DFT results

Formula & Case & Method & Remark & Bader charge of Ru (ground state) [e] & Bader charge of Ru (with the core hole, counting its charge) [e] \\
\hline
H/Ru(0001) (1 ML, fcc hollow) & surface Ru atom (bonded to 2 H and 9 Ru, and to N of the adsorbate; level with the adsorbate-free surface's top heavy atom; one of 3 alike) beside intact adsorbed NH, at a coverage of 0.99/nm² & r²SCAN on r²SCAN+rVV10 geometries & at best metastable, as a reacted form is lower; a bond of the surface opens & 0.31 & -0.02 \\